Computed values

When Ga substituting for Si in CsCl-type RuSi (Pm-3m) (1 in 16) is calculated with PBE, the substitutional energy is 0.40 eV.